First-principles data

When Al$_4$PAsSb$_2$ in Amm2, orthorhombic is calculated with LDA, the theoretical band gap is 0.60 eV.
When Hf2ZrTiO8 in Cmm2 is calculated with LMBJ, the theoretical band gap is 3.72 eV.
When HfBaAs$_2$O$_8$ in C2/m, monoclinic is calculated with HSE, the theoretical band gap is 6.10 eV.
When WIr4Al5 in P4/mmm is calculated with LDA, the theoretical band gap is 0.00 eV.
We ran TASK on La$_2$TeSeH$_2$ in P$\bar{6}$m2, hexagonal (lattice parameters set to Lu$_2$TeSeH$_2$ values) and found that its theoretical band gap is 2.31 eV.
When CaAs$_2$O$_6$ in P$\bar{3}$1m, trigonal is calculated with GW (G₀W₀@r2SCAN), the theoretical band gap is 6.51 eV.
When Ag$_3$Rb$_2$FrSb$_2$ in R$\bar{3}$m, rhombohedral is calculated with B1WC, the theoretical band gap is 1.82 eV.
We ran HSE on B$_6$SbP$_5$ in P31m, trigonal and found that its theoretical band gap is 1.70 eV.